Simulation summary

crystal & symmetry & functional & energy of formation [eV/atom] \\
\hline
La$_{6}$Si$_{11}$ & P2$_{1}$/c & r²SCAN & -0.7 \\
C$_{16}$H$_{16}$BeN$_{2}$O$_{3}$ & P$\bar{1}$ & r2SCAN+rVV10 & -0.3 \\
HfMn$_{3}$Rh$_{4}$ & Im$\bar{3}$m & r²SCAN & -0.7 \\
Rb$_{4}$AgBr$_{3}$ & Cmmm & r2SCAN+rVV10 & -1.4 \\